| Formula | Case | Functional | Remark | Result |
|---|---|---|---|---|
| amorphous In-Ga oxide (In:Ga = 1:5) | Ga atom (bonded to 5 O at 1.87 to 2.20 Å), defect-free, quenched sample 8 | HSE06 on r2SCAN geometries | such values missed their lab check; a learned potential made the glass | nuclear quadrupole coupling constant C_Q of ⁷¹Ga -14.4 MHz |
| non-crystalline In-Ga oxide of metal composition In:Ga = 1:1 | Ga atom (bonded to 4 O; 2.92 Å from the defect) at an O vacancy with one H 3.2 Å away (charge -1; as H on metal; the missing O was bonded to 1 In and 2 Ga; the metals nearest to the vacant site are In at 1.7 Å, Ga at 1.7 Å, Ga at 2.2 Å, Ga at 2.6 Å and Ga at 3.5 Å) | HSE06 on r2SCAN geometries | such values missed their lab check; a learned potential made the glass; metals trap two of the electrons, and in HSE06 such forms are almost never as stable as charge +1; includes a lasting rearrangement of the glass | nuclear quadrupole coupling constant C_Q of ⁷¹Ga 10.0 MHz |
| non-crystalline Ga-Zn oxide of metal composition Ga:Zn = 5:1 | Ga atom (bonded to 4 O; 3.76 Å from the defect) at an O vacancy with one H 2.8 Å away (charge -1; as H on metal; the missing O was bonded to 3 Ga; the metals nearest to the vacant site are Ga at 1.5 Å, Ga at 1.6 Å, Ga at 2.3 Å, Ga at 2.9 Å and Ga at 3.1 Å) | r2SCAN | such values missed their lab check; a learned potential made the glass; metals trap two of the electrons | nuclear quadrupole coupling constant C_Q of ⁷¹Ga 24.1 MHz; EFG asymmetry parameter η 0.06 |
| non-crystalline In-Ga oxide of metal composition In:Ga = 1:2 | Ga atom (bonded to 5 O at 1.86 to 2.05 Å), undefected host, quenched structure no. 6 | HSE06 on r2SCAN geometries | such values missed their lab check; a learned potential made the glass | nuclear quadrupole coupling constant C_Q of ⁷¹Ga 22.9 MHz |
| non-crystalline In–Ga–Zn oxide with [In]:[Ga]:[Zn] = 2:3:1 | Ga atom (bonded to 5 O; 3.44 Å from the defect) at an O vacancy with one H 2.0 Å away (charge -1; as H on metal; the missing O was bonded to 1 In and 2 Ga; the metals nearest to the vacant site are In at 1.5 Å, Ga at 2.0 Å, Ga at 2.6 Å, Zn at 3.3 Å and Ga at 3.4 Å) | r2SCAN | such values missed their lab check; a learned potential made the glass; it may ionize in a larger cell; metals trap two of the electrons, and in HSE06 such forms are almost never as stable as charge +1 | nuclear quadrupole coupling constant C_Q of ⁷¹Ga -21.1 MHz; EFG asymmetry parameter η 0.40 |
| non-crystalline In–Ga–Zn oxide with [In]:[Ga]:[Zn] = 1:2:1 | Ga atom (bonded to 4 O at 1.85 to 1.91 Å) (the higher in coupling of 2 such), undefected host, quenched structure no. 5 | HSE06 on r2SCAN geometries | such values missed their lab check; a learned potential made the glass | nuclear quadrupole coupling constant C_Q of ⁷¹Ga 22.5 MHz |
| amorphous-phase Ga2O3 | Ga atom (bonded to 4 O; 3.05 Å from the defect) at an O vacancy holding one H (charge -1; as H on metal; the missing O was bonded to 3 Ga; nearest metals Ga at 1.7 Å, Ga at 1.7 Å, Ga at 2.0 Å, Ga at 3.3 Å and Ga at 3.3 Å) | LAK on r2SCAN geometries | such values missed their lab check; a learned potential made the glass; metals trap two of the electrons; the sign means little, as η is near 1 | nuclear quadrupole coupling constant C_Q of ⁷¹Ga -21.1 MHz |
| non-crystalline Ga-Zn oxide of metal composition Ga:Zn = 1:1 | Ga atom (bonded to 4 O; to 5 O without the defect; 2.40 Å from the defect) at an O vacancy (charge 0; the missing O was bonded to 3 Ga; nearest metals Ga at 1.6 Å, Ga at 1.7 Å, Ga at 2.4 Å, Zn at 3.0 Å and Zn at 3.4 Å) | LAK on r2SCAN geometries | such values missed their lab check; a learned potential made the glass | nuclear quadrupole coupling constant C_Q of ⁷¹Ga 39.1 MHz |
| non-crystalline In–Ga–Zn oxide with [In]:[Ga]:[Zn] = 3:2:1 | Ga atom (bonded to 4 O at 1.83 to 1.93 Å), undefected host, quenched structure no. 3 | r2SCAN | such values missed their lab check; a learned potential made the glass | nuclear quadrupole coupling constant C_Q of ⁷¹Ga 21.2 MHz; EFG asymmetry parameter η 0.32 |
| non-crystalline In–Ga–Zn oxide with [In]:[Ga]:[Zn] = 1:4:1 | Ga atom (bonded to 5 O; 3.73 Å from the defect) at an O vacancy (charge +2; the missing O was bonded to 3 Ga; nearest metals Ga at 2.4 Å, Ga at 2.7 Å, Ga at 2.9 Å, Ga at 3.3 Å and Ga at 3.5 Å) | r2SCAN | such values missed their lab check; a learned potential made the glass | nuclear quadrupole coupling constant C_Q of ⁷¹Ga -10.4 MHz; EFG asymmetry parameter η 0.54 |
| non-crystalline Ga-Zn oxide of metal composition Ga:Zn = 2:1 | Ga atom (bonded to 4 O; 3.05 Å from the defect) at an O vacancy (charge +2; the missing O was bonded to 2 Ga and 1 Zn; nearest metals Ga at 2.0 Å, Ga at 2.4 Å, Zn at 2.9 Å, Ga at 3.0 Å and Zn at 3.7 Å) | r2SCAN | such values missed their lab check; a learned potential made the glass; includes a lasting rearrangement of the glass | nuclear quadrupole coupling constant C_Q of ⁷¹Ga -14.5 MHz; EFG asymmetry parameter η 0.68 |
| non-crystalline In–Ga–Zn oxide with [In]:[Ga]:[Zn] = 1:1:2 | Ga atom (bonded to 4 O and 1 H; to 4 O without the defect; 1.72 Å from the defect) at an O vacancy holding one H (charge -1; as H on metal; the missing O was bonded to 1 In, 1 Ga and 2 Zn; nearest metals In at 1.7 Å, Zn at 2.1 Å, Zn at 2.2 Å, Ga at 2.6 Å and Ga at 3.5 Å) | LAK on r2SCAN geometries | such values missed their lab check; a learned potential made the glass; metals trap two of the electrons, and in HSE06 such forms are almost never as stable as charge +1 | nuclear quadrupole coupling constant C_Q of ⁷¹Ga -16.3 MHz |
| non-crystalline In–Ga–Zn oxide with [In]:[Ga]:[Zn] = 3:1:1 | Ga atom (bonded to 4 O; 3.73 Å from the defect) at an O vacancy (charge +2; the missing O was bonded to 2 In and 2 Zn; nearest metals Zn at 2.2 Å, In at 2.5 Å, Zn at 2.6 Å, In at 2.7 Å and Zn at 3.6 Å) | LAK on r2SCAN geometries | such values missed their lab check; a learned potential made the glass | nuclear quadrupole coupling constant C_Q of ⁷¹Ga 11.6 MHz |
| non-crystalline In–Ga–Zn oxide with [In]:[Ga]:[Zn] = 5:1:3 | Ga atom (bonded to 4 O; 3.32 Å from the defect) at interstitial H (charge -1; as H on metal; nearest metals Zn at 1.7 Å, In at 1.9 Å, In at 2.7 Å, In at 3.3 Å and Ga at 3.3 Å) | HSE06 on r2SCAN geometries | such values missed their lab check; a learned potential made the glass; usually not the lowest form at this charge | nuclear quadrupole coupling constant C_Q of ⁷¹Ga -14.5 MHz |
| non-crystalline In-Ga oxide of metal composition In:Ga = 3:1 | Ga atom (with a share of the trapped electrons; neighbours O at 1.86, 1.92 and 2.02 Å; nearest metal In at 2.68 Å; 2.37 Å from the defect) at interstitial H (charge -1; as a hydroxyl; nearest metals Ga at 2.3 Å, Ga at 2.4 Å, In at 2.8 Å, In at 3.0 Å and In at 3.1 Å) | HSE06 on r2SCAN geometries | such values missed their lab check; a learned potential made the glass; it may ionize in a larger cell; metals trap two of the electrons, and in HSE06 such forms are almost never as stable as charge +1 | nuclear quadrupole coupling constant C_Q of ⁷¹Ga -18.5 MHz; EFG asymmetry parameter η 0.56 |